| Compound | System | Theory | Remark | Zn 2p3/2 BE (vs. E<sub>vac</sub> of the adsorbate-free surface, one-point calibration to experiment) [eV] |
|---|---|---|---|---|
| fluorinated wurtzite ZnO(10-10) with 11.9 F per nm² | surface Zn atom (bonded to 2 O and F, and to F of the adsorbate; 2.7 Å below the adsorbate-free surface's top heavy atom) beside reacted WF6 (split into F5W (on O and Zn) and F (on Zn)), coverage 0.75 per nm² | r²SCAN ΔSCF on r²SCAN+rVV10 geometries | its lab check passed, but had no case like this; the surface is metastable, as it has a lower form; its calibration, in a metal, may not carry over; other products may be lower | 1028.64 |